crystal  symmetry  functional  result
KFr2SbBr6  Fm-3m  r2SCAN+rVV10  mean Bader charge on francium atoms 0.89 e; mean Bader charge on potassium atoms 0.81 e; mean Bader charge on antimony atoms 1.47 e; mean Bader charge on bromine atoms -0.68 e
C16H17BrN2O4  P-1  r2SCAN+rVV10 shifted to the HSE06 gap  lowest photon energy with direct absorption coefficient α_dir ≥ 1 μm⁻¹ 3.35 eV; calculated absorption edge offset above Eg 0.04 eV; lowest photon energy with direct absorption coefficient α_dir ≥ 10 μm⁻¹ 3.41 eV; direct absorption coefficient at 589 nm 0.00 per μm; ideal solar cell efficiency for a 0.5 μm thick absorber with direct absorption only 1.7 %
ZrInSn2  P4/mmm  r2SCAN meta-GGA  calculated energy gap including spin-orbit interaction 0.00 eV
Cu6La  P21/c  r2SCAN meta-GGA  La 5d partial density of states at the Fermi level per eV per La atom 0.85; La 4f partial density of states at the Fermi level per eV per La atom 0.11; Cu 3d partial density of states at the Fermi level per eV per Cu atom 0.097